Computed values

RbAuNpS$_{3}$ in Cmcm by r²SCAN+rVV10 → field gradient Vzz (Au) -17.9 ×10²¹ V/m², field gradient's asymmetry (Au) 0.19
Sc$_{3}$CoNi$_{8}$ in R3m by r²SCAN + SOC → magnetic anisotropy constant -0.076 MJ/m³, magnetic anisotropy energy -0.073 meV per magnetic atom